DFT results

adsorbate-free W (110) facet, N atom (in C12H30MoN4; bonded to C and Mo, and to W of the surface; one of 2 alike) of reacted Mo(NtBu)2(NMe2)2 (split into C10H24MoN3 (on W) and C2H6N (on W)), coverage 0.67 per nm² by r²SCAN ΔSCF on r²SCAN+rVV10 geometries (remark: its lab check passed, but had no case like this; other products may be lower) => E$_{B}$(N 1s) (E$_{F}$ = 0, calibrated to one experimental line) 396.86 eV
low-density amorphous InGaZnO$_{4}$ (5.24 g/cm³), nearest metal to an H on metal at an O vacancy holding two H (charge 0) by HSE06 ΔSCF on r²SCAN geometries (remark: not checked against measurements; a learned potential made the glass; some sites include a lasting rearrangement of the glass) => mean shift in Ga 2p core-electron binding energy (ΔCEBE) across 9 sites where the atom is gallium, measured from that element's average in the defect-free film 0.14 eV, lowest shift in Ga 2p core-electron binding energy (ΔCEBE) among 9 gallium sites, measured from the gallium mean in the defect-free film -0.10 eV, maximum ΔE$_{B}$(Ga 2p) over 9 Ga-occupied sites, referenced to the mean for Ga in the defect-free film 0.28 eV, 1σ spread of the Ga 2p core-level binding-energy shift over 9 sites where that atom is Ga 0.16 eV
reactant complex of the gas-phase ligand exchange Cu(P(CH3)3)(acac) + Zn(C2H5)2 → Cu(P(CH3)3)(C2H5) + Zn(C2H5)(acac), singlet; acac: acetylacetonate by ωB97X-D3(BJ) => d(Zn–O) for the bond formed by the reaction 2.21 angstrom, Mayer bond order of the new Zn–O bond made by the reaction 0.12
α-Al2O3 in R-3c, Au on Al's site, net spin 1 μB at charge -1 and 0 μB at charge -2 by HSE06 (remark: such energies were too low in their lab check) => vertical emission energy for radiative electron capture at charge state -1 2.21 eV, vertical excitation energy from the defect level to the CBM, initial charge state -2 5.50 eV, vertical optical emission energy, defect to valence band, charge -2 before capture 2.61 eV, vertical photoionisation energy for hole release from charge state -1 5.90 eV